{"formula": "MgHgS2", "sg": "Cm", "case": "(010) surface, 9.4 Å film", "xc": "WC", "remark": "doubtful: the cell's symmetry or starting geometry may have kept it from a lower structure", "calculated energy band gap [eV]": 1.62}
{"formula": "tetragonal Sc₅Rh₄Sn(110) surface", "sg": "P4/mmm, #123", "case": "4.4 Å thin film", "xc": "DFT (r2SCAN)", "calculated energy band gap [eV]": 0.00}
{"formula": "Hf2Rh6C", "sg": "Fm-3m", "case": "neutral O interstitial, 36-atom cell", "xc": "DFT (PBEsol)", "density of states N(E) averaged over approximately EF ± 0.4 eV [states/eV per atom]": 0.565}
{"formula": "orthorhombic HfP₂S₆", "sg": "Fdd2, #43", "case": "Te_P center, 1 of 8 replaced", "xc": "DFT (r2SCAN)", "lattice constant a [Å]": 8.343, "b lattice parameter [Å]": 12.39, "cell parameter along the c axis [Å]": 21.46, "⟨d⟩ from the doped site to its 4 NNs [Å]": 2.547, "atomic volume change ΔΩ/Ω0 [%]": 10.36}
{"formula": "rhombohedral Sc₈CAs₃S₃", "sg": "R3̄m, #166", "case": "P_As center, 1 of 6 replaced", "xc": "r2SCAN+D3(BJ)-ATM", "density of states N(E) averaged over approximately EF ± 0.4 eV [states/eV per atom]": 0.497}
{"formula": "orthorhombic Hf₃P", "sg": "Cmcm, #63", "xc": "SOGGA", "density of states N(E) averaged over approximately EF ± 0.2 eV [states/eV per atom]": 0.628}
{"formula": "tetragonal Ag₂CuSnSe₄", "sg": "I4̄, #82", "case": "Cu_Sn (q = 0) center, 32-atom supercell", "xc": "HISS", "density of states N(E) averaged over approximately EF ± 0.4 eV [states/eV per atom]": 0.492}
{"formula": "tetragonal Nb₈Pd", "sg": "I4/mmm, #139", "case": "Hᵢ (q = 0) center, palladium-rich, 27 atoms/cell", "xc": "MACE-MPA-0 (machine-learned potential)", "formation enthalpy [eV]": -0.35}
{"formula": "C40 molybdenum disilicide", "case": "Sc_Mo center, 1 of 9 replaced", "xc": "hybrid DFT (HSE06)", "calculated highest occupied to lowest unoccupied eigenvalue gap [eV]": 0.000}
{"formula": "Al4TiO8", "sg": "C2/m", "case": "Pb substituting for Al (4-fold site), 1 in 12", "xc": "DFT (PBEsol)", "total spin magnetic moment of the cell [μ_B]": 1, "largest single-site spin moment (m_max) [μ_B]": 0.144}
{"formula": "monoclinic Pb₄Cd₂SnTe₇", "sg": "Cm, #8", "case": "Ga_Pb center (site 2 of 4), 1 of 12 replaced", "xc": "DFT (PBEsol)", "substitutional energy [eV]": 0.54}
{"formula": "orthorhombic Na₂AuCoO₄", "sg": "Amm2, #38", "xc": "DFT (r2SCAN)", "remark": "not the ground state", "lattice constant a [Å]": 5.664, "b lattice parameter [Å]": 3.547, "cell parameter along the c axis [Å]": 11.03, "mass density [g/cm^3]": 5.483, "average nearest-neighbor distance [Å]": 1.979, "shortest nearest-neighbor distance [Å]": 1.826}